crystal; symmetry; functional; VB1–VB2 splitting in the spin channel of the VBM [eV]
Fr2RbPbF6; Fm-3m; DFT-r2SCAN; 2.92
tetragonal CaF4Gd2S2; I4/mmm; DFT-r2SCAN; 0.00
orthorhombic FeGdNO; Pca2_1; DFT-r2SCAN; 0.01
monoclinic Br4KMnNa; P2_1/m; r²SCAN+U+rVV10; 0.02